[GGA-PBEsol] Ag3TaSSe3 (R3m, No. 160): stiffness matrix element C33 = 40.72 GPa, stiffness matrix element C44 = 17.77 GPa, νH = 0.294, longitudinal sound speed in the polycrystalline material = 2.745 km s⁻¹, transverse sound velocity vt of the polycrystalline aggregate = 1.482 km s⁻¹, θD^el = 162.4 K
[GGA-PBEsol] Nb4VC2N3 (P3m1, No. 156), neutral vacancy on the N sublattice (site 3 of 3), 40-site supercell, all Δμ = 0 relative to the elemental phases: formation energy E_f = 3.65 eV